Simulation summary

A Bi dopant on a Ge site (Bi_Ge) (site 1 of 2) in tetragonal Ge2 Nb1 O8 Y1 (I-4m2) (1 out of 6) was studied in SOGGA (remark: doubtful), where its substitution energy E_sub equals 4.34 eV. Within MS1, the (11-20) surface of trigonal ordered Na0.5Li0.5BeP (P-3m1) (5.5 Å thick film) is found to have a conduction band minimum below the vacuum level of 2.99 eV.